{"compound": "Sc3Cu2Zn7", "space_group": "R-3m", "method": "r²SCAN", "ε′(633 nm)": -6.7, "imaginary relative permittivity (2nk) at 633 nm": 8.6}